compound, symmetry, system, functional, result
CoCu2In2, P3m1, at 4 GPa, HSE06, density of states within about 0.2 eV of the Fermi level 0.290 states/eV per atom
Cu₂SiO₃, Cmc2₁, under biaxial strain of +1.6% in the (100) plane, rVV10, "energy relative to the unstrained cell 6.255 meV/atom; mean in-plane stress, positive in tension 4.752 GPa"
CsNO2, C2, -, LDA, electron effective mass 3.11 electron masses
As₃AlN₃P, P3m1, -, r2SCAN, lowest optical phonon at the zone centre (negative if imaginary) -55.93 cm⁻¹
NbCo₂Ti, Fm3̄m, -, r2SCAN, density of states within about 0.2 eV of the Fermi level 0.830 states/eV per atom; mean Fermi velocity 2.679 10⁵ m/s; spin polarisation near the Fermi level 72.80 %; largest spin moment on one atom 1.524 μB
NiCuTe, F4̄3m, under biaxial strain of -1% in the (001) plane, PET-OMat-S (machine-learned potential), "energy relative to the unstrained cell 0.700 meV/atom; mean in-plane stress, positive in tension -0.630 GPa"
Mg₆Ir₂Au, P3̄m1, -, PET-OMAD-S (machine-learned potential), lowest optical phonon at the zone centre (negative if imaginary) 43.41 cm⁻¹
BaCaAsF, P4/nmm, -, SevenNet-l3i5+D3(BJ) (machine-learned potential), volume 26.9 Å³ per atom